formula, space group, system, functional, theoretical band gap [eV]
Ga5InN6, P3m1, +1% equibiaxial strain in (0001), r2SCAN+rVV10, 1.19